## Mo [Im-3m], randomly placed Nb atoms on Mo sites, 25.0 per 100 lattice sites
r2SCAN on PBEsol geometries results
approximate relative contribution of molybdenum to the PDOS at EF: 76 %
approximate relative contribution of niobium to the PDOS at EF: 24 %

## Ir [Fm-3m, #225], random distribution of Mo on the Ir sublattice, c = 12.0/100 per lattice site
r2SCAN on PBEsol geometries results
approximate relative contribution of iridium to the PDOS at EF: 88 %
approximate relative contribution of molybdenum to the PDOS at EF: 12 %

## Ta [Im-3m], randomly placed Ni atoms on Ta sites, 3.0 per 100 lattice sites
r2SCAN on PBEsol geometries results
approximate relative contribution of tantalum to the PDOS at EF: 98 %
approximate relative contribution of nickel to the PDOS at EF: 2 %

## CuAl2 [I4/mcm, #140], random distribution of Ta on the Al sublattice, 18% of Al sites, equivalent to 11.9 per 100 total lattice sites
r2SCAN on PBEsol geometries results
approximate relative contribution of copper to the PDOS at EF: 33 %
approximate relative contribution of aluminum to the PDOS at EF: 17 %
approximate relative contribution of tantalum to the PDOS at EF: 49 %

## RhSi [Pnma, #62], randomly located carbon interstitial defects (C_i), c = 6.0/100 per lattice site
r2SCAN on PBEsol geometries results
remark: the interstitials may not be on their most stable site; a cell changed shape, which a film might not allow
approximate relative contribution of silicon to the PDOS at EF: 12 %
approximate relative contribution of rhodium to the PDOS at EF: 81 %
approximate relative contribution of carbon to the PDOS at EF: 7 %

## W [Im-3m, #229], random distribution of Nb on the W sublattice, c = 12.0/100 per lattice site
r2SCAN on PBEsol geometries results
approximate relative contribution of tungsten to the PDOS at EF: 88 %
approximate relative contribution of niobium to the PDOS at EF: 12 %

## NiAl [Pm-3m, #221], random distribution of Ti on the Al sublattice, 24% of Al sites, equivalent to 11.8 per 100 total lattice sites
r2SCAN on PBEsol geometries results
approximate relative contribution of nickel to the PDOS at EF: 73 %
approximate relative contribution of aluminum to the PDOS at EF: 4 %
approximate relative contribution of titanium to the PDOS at EF: 23 %

## Ru [P63/mmc], randomly placed F atoms on Ru sites, 3.1 per 100 lattice sites
r2SCAN on PBEsol geometries results
remark: many defects may have changed form on relaxing
approximate relative contribution of ruthenium to the PDOS at EF: 99 %
approximate relative contribution of fluorine to the PDOS at EF: 1 %